Calculations on SnCuSb₂ in No. 122 (at a pressure of 3 GPa) with DFT-PBEsol yield a density of states within about 0.2 eV of the Fermi energy of 0.481 states/eV per atom.
Calculations on Cd₂CaAsSb in No. 156 with optPBE-vdW yield a frequency of the lowest Γ-point optical mode (negative values denote imaginary frequencies) of 53.38 cm-1.
With optB86b-vdW, we obtain for SiS2 in P6322 a calculated minimum direct band gap of 1.706 eV.
With PET-MAD-S 1.6 (machine-learned potential), we obtain for PtFr₂F₆ in No. 225 a shear modulus (VRH average) of 15.35 GPa, a Hill-averaged Young's modulus of 38.92 GPa, an elastic tensor component C11 of 44.15 GPa, an elastic tensor component C12 of 19.84 GPa, an elastic tensor component C44 of 17.94 GPa and a ν_VRH of 0.268.
Calculations on ReRb₃O₄ in No. 44 (+2.4% [001] uniaxial strain) with MACE-MPA-0+D3(BJ) (machine-learned potential) (remark: doubtful: it relaxed to a cell whose proportions differ from the given one's by over 8%) yield a cell volume per atom of 22.5 Å³/atom.
Calculations on Ni₆Pt₂LaCaB₂ in No. 191 ((0001)-plane biaxial strain: +2%) with DFT-r2SCAN yield a density of states within about 0.4 eV of the Fermi energy of 0.454 states/eV per atom, an energy relative to the unstrained structure of 10.05 meV atom⁻¹ and a half-trace of the in-plane stress tensor (compression negative) of 5.791 GPa.
With DFT-PBEsol, we obtain for ZnPd in No. 59 a vt (polycrystal) of 1.851 km s⁻¹ and an elastic Debye temperature θD of 258.3 K.
Calculations on Pt₇Co₂ in No. 69 with DFT-HSE06 yield a heat of formation of -0.35 eV atom⁻¹.
With mBEEF, we obtain for Rh₃W in No. 139 a heat of formation of -0.27 eV atom⁻¹.
Calculations on C3H5ClN2S in P21/c with PBE0 yield a calculated minimum direct band gap of 6.185 eV.
Calculations on Co3GeO4 in I-42m with SevenNet-0 (machine-learned potential) yield a frequency of the lowest Γ-point optical mode (negative values denote imaginary frequencies) of 58.67 cm-1.
With DFT-PBEsol, we obtain for scandium disilicide in No. 191 a heat of formation of -0.46 eV atom⁻¹.